Computed values

Formula; System; Method; Remark; q_stable at E_F = E_VBM of orthorhombic Hf0.5Zr0.5O2 [e]; Stable charge state (E_F at CBM of orthorhombic Hf0.5Zr0.5O2) [e]
an O vacancy near the interface of orthorhombic Hf0.5Zr0.5O2(100) on amorphous SiO2; 4.4 Å into the amorphous SiO2 from interface 1, at a site bonded to 2 Si; DFT-HSE06; "one site in one model; shallow levels aren't counted"; 2; 0.00